First-principles data

With transition-state theory on r2SCAN+rVV10, we obtain for the reaction Ge-H* + Si2Cl6 → Ge-Cl* + SiH(SiCl3)Cl2 (ligand's swap with surface hydrogen; SiCl3 = trichlorosilyl) on dimerized Ge(100)-(2×1), θ(H) = 1 ML, one H on every dimer atom (A = 1.28 nm² per surface cell) (remark: not checked against measurements) a log10 of the rate in s⁻¹ per unoccupied site for gas-phase reactant at 1 Torr crossing the barrier at 100 °C of -12.1, a log10 of the rate in s⁻¹ per unoccupied site for gas-phase reactant at 1 Torr crossing the barrier at 200 °C of -9.5, a log10 of the rate in s⁻¹ per unoccupied site for gas-phase reactant at 1 Torr crossing the barrier at 300 °C of -7.7, a log10 of the rate in s⁻¹ per unoccupied site for gas-phase reactant at 1 Torr crossing the barrier at 400 °C of -6.5, a log10 k$_{ads}$→TS (k in s⁻¹) at 100 °C of -5.5 and a log10 k$_{ads}$→TS (k in s⁻¹) at 200 °C of -1.7.
With r2SCAN on r2SCAN+rVV10 geometries, we obtain for an F atom (bonded to N; one of 2 alike) of intact adsorbed NF3 on bare monoclinic HfO2(001) (coverage 0.95 per nm²) (remark: the surface is metastable, as it has a lower form; at best metastable, as a reacted form is lower; less sure, as electrons probably drifted into a level that the hole pulls down) a Bader charge of F with the core hole (hole charge included) of 0.22 e and an adsorbate's uptake of Bader electrons in response to core ionisation (overstates the charge transfer) of 0.34.
Calculations on the gas-phase reaction GaF$_2$I + HI → GaFI$_2$ + HF with PW6B95-D3(BJ)//ωB97X-D3(BJ) (remark: the same calculation in ωB97M-V missed its lab check on activation energies) yield an enthalpic barrier at 298 K from infinitely separated reactants along the singlet reaction path of -18.4 kJ mol⁻¹.
Calculations on an O atom (bonded to 2 In and 2 Ga; 3.29 Å from the defect) at an O vacancy holding one H (charge -1; as H on metal; the missing O was bonded to 2 In and 1 Ga; nearest metals In at 1.6 Å, Ga at 1.8 Å, In at 2.5 Å, Ga at 3.1 Å and Ga at 3.3 Å) in amorphous In-Ga-O with In:Ga = 1:2 with DFT (r2SCAN) (remark: not checked against measurements; a learned potential made the glass; metals trap two of the electrons, and in HSE06 such forms are almost never as stable as charge +1; without the cell's charged background, about 0.2 eV higher per unit of positive charge; with the core hole its sign may differ) yield a ΔE$_B$(O 1s, initial state) with respect to the pristine-film O average of -0.62 eV and a change in the atom's initial-state O 1s binding energy on introducing the defect of -0.06 eV.